DFT results

orthorhombic TiO2 in Pnma, +2% (010) biaxial strain, out-of-plane dimension fixed by revTPSS -> calculated smallest direct gap 2.881 eV [expt.: unstrained TiO2 (anatase, I41/amd): smallest direct gap = 3.5 eV]